crystal; space group; system; method; result
BaSr2Sc2O6; I4/mmm; holes; r2SCAN + SOC; "maximum S²σ/τ at room temperature 8.2 ×10¹⁰ W/(m K² s); maximum S²σ/τ at 600 K 21 ×10¹⁰ W/(m K² s); maximum S²σ/τ at 900 K 35 ×10¹⁰ W/(m K² s)"
rhombohedral Y6RuO12; R-3; -; r2SCAN meta-GGA; "phonon free energy at 50 K 60 meV per atom; phonon free energy at 100 K 59 meV per atom; phonon free energy at 200 K 50 meV per atom; phonon free energy at 298 K 32 meV per atom; phonon free energy at 600 K -57 meV per atom; phonon free energy at 1000 K -233 meV per atom"
BaSrMgBi2; Cmc21; at 300 K; r2SCAN+rVV10; "median free path of the heat carriers 25 nm; median group speed of heat-conducting phonon modes 1.4 km s⁻¹; median phonon lifetime (heat-carrying modes) 16 ps"
chalcopyrite ZnGeAs2; I-42d; -; r2SCAN meta-GGA; "percentage change in lattice constant a for a volume change of 1% 0.34; Δc/c0 in percent at a ΔV/V0 of 1% 0.33"